Calculated properties

## C (space group Fd-3m), Sr on C's site, charge +1, 3 unpaired electrons
PBEsol (partly with r²SCAN force constants) + T-matrix results
remark: not checked against measurements; leaves out scattering by the defect's spin or reorientation; from a small supercell, whose images affect the defect strongly
f_res,min from the phonon scattering phase shifts, sharp or broad resonance: 3.7 THz

## ZnO (zinc(II) oxide), Sc incorporated on the Zn sublattice, defect charge of +1
r²SCAN + T-matrix results
remark: not checked against measurements; the defect's scattering is probably a little low; a charged defect's resonance can depend on the cell's size
f_res,min from the phonon scattering phase shifts, sharp or broad resonance: 2.7 THz

## rutile SnO2 (space group P42/mnm), Ga on Sn's site, charge +1
PBEsol (partly with r²SCAN force constants) + T-matrix results
remark: not checked against measurements; the defect's scattering is probably a little low; a charged defect's resonance can depend on the cell's size
f_res,min from the phonon scattering phase shifts, sharp or broad resonance: 4.0 THz

## 3C-silicon carbide, Ga incorporated on the C sublattice, q = +2, spin state 2S = 3
r²SCAN + T-matrix results
remark: not checked against measurements; the defect's scattering is probably a little low; a charged defect's resonance can depend on the cell's size; leaves out scattering by the defect's spin or reorientation
f_res,min from the phonon scattering phase shifts, sharp or broad resonance: 4.2 THz

## α-aluminium oxide, C interstitial defect, defect charge of -2
r²SCAN + T-matrix results
remark: not checked against measurements; the defect's scattering is probably a little low; a charged defect's resonance can depend on the cell's size
f_res,min from the phonon scattering phase shifts, sharp or broad resonance: 3.9 THz

## ZnTe (space group F-43m), H on Te's site, charge +1, H relaxed off the site, like an interstitial beside a vacancy
r²SCAN + T-matrix results
remark: not checked against measurements; the defect's scattering is probably a little low; a charged defect's resonance can depend on the cell's size
f_res,min from the phonon scattering phase shifts, sharp or broad resonance: 2.5 THz

## zinc-blende Ge0.5Si0.5, Zr incorporated on the Si sublattice, ordered approximant, charge state 0, Zr in its relaxed off-site position
r²SCAN + T-matrix results
remark: not checked against measurements; the real, disordered material conducts heat much less well
f_res,min from the phonon scattering phase shifts, sharp or broad resonance: 2.0 THz

## cubic boron arsenide (space group F-43m), Zr incorporated on the B sublattice, charge state +1, Zr relaxed off-center
PBEsol (partly with r²SCAN force constants) + T-matrix results
remark: not checked against measurements; from a small supercell, whose images affect the defect strongly
f_res,min from the phonon scattering phase shifts, sharp or broad resonance: 3.1 THz